Calculations on the (10-10) face of Rh3Y2Mg (space group P-3m1, No. 164) (12.1 Å thick layer) with HSE06 yield a calculated bandgap energy of 0.0 eV.

With HSE06, we obtain for a (010) film of Y3Au2Zn3 (about 10 Å thick (on the ordered crystal's own axes), with Gd for the outermost Y) a calculated bandgap energy of 0.0 eV.

With HSE12, we obtain for a (110)-cut slab of Fr2Se (approx. thickness 15 Å, Rb instead of the outermost Fr) a calculated bandgap energy of 2.3 eV.

With HISS+SOC, we obtain for the (010) surface of InSn3Bi (space group P21/m) (6.0 Å film) a calculated bandgap energy of 0.0 eV.

Calculations on the (101) face of Ir4Sc2Mg2B (space group I4/mmm, No. 139) (14.0 Å thick layer) with optB88-vdW yield a calculated bandgap energy of 0.0 eV.

With r2SCAN, we obtain for the (110) surface of Hf2CuGa (space group Fm-3m) (9.2 Å film) a calculated bandgap energy of 0.0 eV.

Calculations on a (101)-cut slab of Sn4AuIr (roughly 11 Å in thickness, a {111} face of the cubic parent, outermost tin substituted with lead) with rMS-RPBEl yield a calculated bandgap energy of 0.0 eV.

With HSE03, we obtain for the (11-20) face of ZnNiPd2Sc4 (space group R-3m, No. 166) (6.9 Å thick layer) a calculated bandgap energy of 0.0 eV.

Calculations on Cu2SiSeTe2 (space group Cmc2_1, No. 36) with WC yield a calculated bandgap energy of 0.4 eV.

With HSEsol, we obtain for FeMnSi (space group P-62m, No. 189) a calculated bandgap energy of 0.0 eV.

Calculations on the (001) face of Pt2Ta (space group I4/mmm, No. 139) (4.2 Å thick layer) with HSE06 yield a calculated bandgap energy of 0.0 eV.

Calculations on the (11-20) face of Al2BPAs2 (space group P3m1, No. 156) (9.4 Å thick layer) with HISS+SOC yield a calculated bandgap energy of 1.3 eV.

Calculations on GaAlIn8P4Sb6 (space group C2, No. 5) with HSE06 yield a calculated bandgap energy of 0.5 eV.

Calculations on Mo12NbTa (space group R-3, No. 148) with HSE06 yield a calculated bandgap energy of 0.0 eV.

With HSE03, we obtain for Ag3PTe4 (space group Pmn2_1, No. 31) a calculated bandgap energy of 0.6 eV.

Calculations on Ba2Se3 (space group Cmc21) with PBEsol yield a calculated bandgap energy of 1.2 eV.

With r2SCAN, we obtain for Pt3Si (space group Pnma, No. 62) a calculated bandgap energy of 0.0 eV.

Calculations on the (101) face of Cu5Ni4 (space group I4/mmm, No. 139) (9.5 Å thick layer) with HSE06 yield a calculated bandgap energy of 0.0 eV.

With HSE06, we obtain for ScAl4As3Se3 (space group Pmm2) a calculated bandgap energy of 1.7 eV.

With HISS, we obtain for a (110)-cut slab of GaRuMg (approx. thickness 14 Å, Al instead of the outermost Ga) a calculated bandgap energy of 0.0 eV.

With PBEsol, we obtain for the (11-20) face of Al3Cu2 (space group P-3m1, No. 164) (8.2 Å thick layer) a calculated bandgap energy of 0.0 eV.

With PBE0, we obtain for Ga3AlIn6P4As6 (space group Pm, No. 6) a calculated bandgap energy of 1.4 eV.

With r2SCAN+SOC, we obtain for Ti4CSb2 (space group I4/mmm, No. 139) a calculated bandgap energy of 0.0 eV.

Calculations on KYTe2 (space group R-3m) with sX-LDA yield a calculated bandgap energy of 1.7 eV.

With PBEsol, we obtain for the (001) face of MoRb2O2S2 (space group C2/c, No. 15) (8.4 Å thick layer) a calculated bandgap energy of 2.5 eV.

Calculations on AlRh2Mg (space group Fm-3m, No. 225) with HSE06 yield a calculated bandgap energy of 0.0 eV.

Calculations on PtPdV6Si3Ge (space group Pm) with HSE06 yield a calculated bandgap energy of 0.0 eV.

Calculations on the (100) face of WRuO5 (space group Pmma, No. 51) (9.6 Å thick layer) with HSE03 yield a calculated bandgap energy of 0.0 eV.

With PBEsol, we obtain for Ag8Ti (space group I4/mmm, No. 139) a calculated bandgap energy of 0.0 eV.

Calculations on a sheet of ZrSnS4 (space group C2/c) (1 layer) with HSE06+D3 yield a calculated bandgap energy of 1.9 eV.

With HSE12s, we obtain for the (001) face of Au4Si (space group C222_1, No. 20) (3.9 Å thick layer) a calculated bandgap energy of 0.0 eV.

With HSE06, we obtain for the (001) face of PtCaP (space group P2_13, No. 198) (9.3 Å thick layer) a calculated bandgap energy of 0.0 eV.